{"compound": "CuNa2S4Sb", "space_group": "I-42m, no. 121", "method": "HSEsol", "computed smallest direct gap [eV]": 1.923}